{"formula": "a Si vacancy near the interface of SiO2 on Si0.75Ge0.25(001) strained to Si", "case": "8.9 Å into the Si0.75Ge0.25 from interface 2, at a site bonded to 1 Ge + 3 Si", "xc": "hybrid DFT (HSE06)", "remark": "one site in one model; one charge is only metastable; not converged with the cell's size; this method missed its lab check", "transition level above valence band of Si0.75Ge0.25 (+2/+1) [eV]": -0.32, "transition level below conduction band of Si0.75Ge0.25 (+2/+1) [eV]": 1.23, "transition level above valence band of amorphous SiO2 (+2/+1) [eV]": 4.10, "transition level below conduction band of amorphous SiO2 (+2/+1) [eV]": 3.37, "transition level above valence band of Si0.75Ge0.25 (+1/0) [eV]": -0.11, "transition level below conduction band of Si0.75Ge0.25 (+1/0) [eV]": 1.03}
{"formula": "isolated system of one neutral vanadium atom and one neutral chromium atom", "case": "lowest state identified, atoms colliding head-on, vs. initial relative kinetic energy", "xc": "scalar-relativistic PBE0", "remark": "not checked against measurements", "distance of closest approach (at 1 eV) [Å]": 1.538, "distance of closest approach (at 3 eV) [Å]": 1.397, "distance of closest approach (at 10 eV) [Å]": 1.240, "distance of closest approach (at 30 eV) [Å]": 1.079, "distance of closest approach (at 100 eV) [Å]": 0.872, "distance of closest approach (at 300 eV) [Å]": 0.687}
{"formula": "interstitial-type O defect near the boundary of non-crystalline HfO2 on non-crystalline InGaZnO4", "case": "0.5 Å into the amorphous HfO2 from interface 1, bonded to 1 Hf + 1 O + 1 Zn at charge 0, bonded to 1 Hf + 1 In + 1 Zn at charge -2, Fermi level at the VBM of amorphous InGaZnO4, against O2 molecules", "xc": "hybrid DFT (HSE06)", "remark": "one site in one model; its depth differs with its charge; not checked against measurements", "formation energy (charge -1) [eV]": 3.12}
{"formula": "aqueous-phase Si–N bond breaking by H3PO4 in silicon nitride modeled by the Si(NH2)F2-NHSiH3 cluster", "case": "3 additional explicit water molecules, 1 M etchant, associative mechanism", "xc": "LC-ωPBE-D3(BJ)/SMD//B3LYP-D4", "remark": "this method missed its lab check", "Gibbs energy of the reactant complex relative to the separated reactants (25 °C) [kJ/mol]": 23.5, "Gibbs energy of the first intermediate relative to the separated reactants (adduct, 25 °C) [kJ/mol]": -35.0, "Gibbs energy of the second transition state relative to the separated reactants (Si-O forms, 25 °C) [kJ/mol]": -1.3, "Gibbs energy of the second intermediate relative to the separated reactants (adduct, 25 °C) [kJ/mol]": -21.9, "Gibbs energy of the third intermediate relative to the separated reactants (adduct, 25 °C) [kJ/mol]": -59.5, "Gibbs energy of the fourth intermediate relative to the separated reactants (adduct, 25 °C) [kJ/mol]": -74.5}
{"formula": "diamond-cubic germanium", "sg": "Fd-3m", "case": "Sb substitutional neighboring a monovacancy, net spin moment: 1 μB for charge 0, 2 μB for charge -1", "xc": "HISS", "remark": "the spin is unsure; this method missed its lab check", "transition level above valence band (0/-1) [eV]": 0.31, "transition level below conduction band (0/-1) [eV]": 0.76}
{"formula": "C vacancy near the interface of SiO2 on 4H-SiC(11-20)", "case": "0.8 Å into the 4H-SiC from interface 2, at a site bonded to 1 O + 3 Si", "xc": "DFT (r2SCAN)", "remark": "one site in one model; a charge may be bound only by the small cell; an unsure charge correction; the same calculation in HSE06 missed its lab check", "effective correlation energy U (charge -2) [eV]": -3.00}
{"formula": "HCOO adsorbed on Mo(110)", "xc": "optB88-vdW//rev-vdW-DF2", "remark": "the same calculation in rev-vdW-DF2 missed its lab check", "formation energy (against H2O(g), CH4(g) and H2(g)) [eV]": -0.26}
{"formula": "aqueous cleavage of the Si-O bond of Si((CH2)3NH2)(OH)2-OSiH3 (a cluster model of a low-k film or a silane's monolayer) by OH⁻", "case": "3 additional explicit water molecules, 1 M etchant, associative mechanism", "xc": "ωB97M-V/SMD//B3LYP-D4", "remark": "this method missed its lab check", "Gibbs energy of the reactant complex relative to the separated reactants (25 °C) [kJ/mol]": -5.9, "Gibbs energy of the first transition state relative to the separated reactants (Si-O forms, 25 °C) [kJ/mol]": 53.2, "Gibbs energy of the intermediate relative to the separated reactants (adduct, 25 °C) [kJ/mol]": 31.1, "Gibbs energy of the second transition state relative to the separated reactants (Si-O breaks, 25 °C) [kJ/mol]": 49.0, "Gibbs energy of the product complex relative to the separated reactants (25 °C) [kJ/mol]": -0.9}
{"formula": "amorphous InGaZnO4", "case": "O atom (bonded to 1 In and 2 Ga; 2.74 Å from the defect) at an O vacancy holding one H (charge -1; as H on metal; the missing O was bonded to 2 Ga and 1 Zn; nearest metals Ga at 1.6 Å, Zn at 1.6 Å, Ga at 1.9 Å, Zn at 3.6 Å and Ga at 3.8 Å)", "xc": "DFT (r2SCAN)", "remark": "not checked against measurements; a learned potential made the glass; metals trap two of the electrons, and in HSE06 such forms are almost never as stable as charge +1; includes a lasting rearrangement of the glass; without the cell's charged background, about 0.2 eV higher per unit of positive charge; with the core hole its sign may differ", "initial-state O 1s binding-energy shift (relative to its element's mean in the defect-free film) [eV]": 0.32, "initial-state O 1s binding-energy shift (relative to the same atom without the defect) [eV]": -0.04}
{"formula": "reaction Ru(C2H5)Cp(CO)2* → Ru(C2H5)(CO)2* + (Cp)* on Ru(0001)", "xc": "optB88-vdW//rev-vdW-DF2", "remark": "the same calculation in rev-vdW-DF2 missed its lab check; DFT didn't follow the whole path", "activation barrier from the adsorbed reactant [eV]": 0.54, "energy of the transition state relative to the gas-phase reactant [eV]": -2.11}
{"formula": "methylated amorphous SiO2 (a model of SiOCH), with 2.8 Si-CH3 and 1.4 OH per nm²", "case": "reaction C4H10O3P* + H2O → BuPO3H2 + OH* at a full inhibitor layer of butylphosphonic acid (bound by BuPO3H2 + OH* → PC4H10O3* + H2O; 0.7 per nm²), 1.45 nm² cell", "xc": "rev-vdW-DF2//r2SCAN+rVV10", "remark": "r2SCAN+rVV10 missed its lab check on layers' densities and losses; one patch of a glass that a learned potential made; the slab may have a lower form", "reaction energy (from the separated reactants to the separated products) [eV]": 0.48}
{"formula": "gas-phase reaction Si(OMe)3(Me-amd) → Si(OMe)2(Me-amd) + OMe", "case": "Me-amd: N,N'-dimethylacetamidinato", "xc": "a collision-limit estimate on r2SCAN-D4//PBE0-D3(BJ)", "remark": "not checked against measurements", "log10 of an upper bound on the high-pressure rate constant in s⁻¹ (200 °C)": -28.0, "log10 of an upper bound on the high-pressure rate constant in s⁻¹ (300 °C)": -19.7, "log10 of an upper bound on the high-pressure rate constant in s⁻¹ (400 °C)": -13.8}